Computed values

## Sr2YTaO6 in P21/c, W on Ta's site
HSE results
(+/0) thermodynamic transition level above the valence band edge: 3.91 eV
donor ionization energy (+/0): 1.56 eV
acceptor ionization energy (0/-): 4.49 eV
(0/-) thermodynamic transition level below the conduction band edge: 0.98 eV
(-/2-) thermodynamic transition level above the valence band edge: 5.17 eV
(-/2-) thermodynamic transition level below the conduction band edge: 0.31 eV

## LiBa$_{2}$ReN$_{4}$ in P2$_{1}$/m, #11, hydrogen interstitial (H$_{\mathrm{i}}$)
r2SCAN with HSE06 band edges results
remark: further charges may be stable
(+/-) thermodynamic transition level above the valence band edge: 2.30 eV
(+/-) thermodynamic transition level below the conduction band edge: 0.53 eV

## delafossite CuScO$_{2}$ in R$\bar{3}$m, #166, copper vacancy defect (Vac$_{\mathrm{Cu}}$)
r2SCAN with HSE06 band edges results
acceptor ionization energy (0/-): 0.04 eV
(0/-) thermodynamic transition level below the conduction band edge: 3.56 eV

## zircon-type LuVO$_{4}$ in I4$_{1}$/amd, #141, fluorine substituting for oxygen (F$_{\mathrm{O}}$)
r2SCAN with HSE06 band edges results
remark: further charges may be stable
(+/0) thermodynamic transition level above the valence band edge: 3.48 eV
donor ionization energy (+/0): 1.00 eV

## wurtzite ZnO, cobalt substituting for zinc (Co$_{\mathrm{Zn}}$)
r2SCAN with HSE06 band edges results
remark: further charges may be stable
(+/0) thermodynamic transition level above the valence band edge: 1.44 eV
donor ionization energy (+/0): 1.09 eV

## Zn4P6ON12 in I-43m, C on O's site
r2SCAN with HSE06 band edges results
(+/0) thermodynamic transition level above the valence band edge: 0.73 eV
donor ionization energy (+/0): 3.90 eV
(-/2-) thermodynamic transition level above the valence band edge: 2.86 eV
(-/2-) thermodynamic transition level below the conduction band edge: 1.78 eV

## ZnAl$_{2}$Se$_{4}$ in I$\bar{4}$, #82, selenium vacancy defect (Vac$_{\mathrm{Se}}$)
DD-RSH-CAM results
(2+/0) thermodynamic transition level above the valence band edge: 1.66 eV
(2+/0) thermodynamic transition level below the conduction band edge: 2.25 eV

## Mg2Pt3O8 in C2/m, F on O's site, site 4i at 0.4 0 0.63
r2SCAN with HSE06 band edges results
remark: further charges may be stable
(+/0) thermodynamic transition level above the valence band edge: 1.48 eV
donor ionization energy (+/0): 1.56 eV
acceptor ionization energy (0/-): 2.25 eV
(0/-) thermodynamic transition level below the conduction band edge: 0.79 eV

## Ca2SnO4 in Imma, O vacancy, site 8h at 0 0.04 0.25
HSE results
remark: further charges may be stable
(2+/+) thermodynamic transition level above the valence band edge: 2.47 eV
(2+/+) thermodynamic transition level below the conduction band edge: 1.26 eV
(+/0) thermodynamic transition level above the valence band edge: 2.66 eV
donor ionization energy (+/0): 1.07 eV

## orthorhombic SiS$_{2}$ in Ibam, #72, titanium substituting for silicon (Ti$_{\mathrm{Si}}$)
HSE results
acceptor ionization energy (0/-): 2.70 eV
(0/-) thermodynamic transition level below the conduction band edge: 1.14 eV

## beta-SnB$_{4}$O$_{7}$, hydrogen interstitial (H$_{\mathrm{i}}$)
HSE results
(+/-) thermodynamic transition level above the valence band edge: 3.30 eV
(+/-) thermodynamic transition level below the conduction band edge: 1.50 eV

## ZnTe in F-43m, Ta on Zn's site
DD-RSH-CAM results
(3+/2+) thermodynamic transition level above the valence band edge: 0.00 eV
(3+/2+) thermodynamic transition level below the conduction band edge: 2.80 eV
(2+/+) thermodynamic transition level above the valence band edge: 0.31 eV
(2+/+) thermodynamic transition level below the conduction band edge: 2.49 eV
(+/0) thermodynamic transition level above the valence band edge: 1.83 eV
donor ionization energy (+/0): 0.97 eV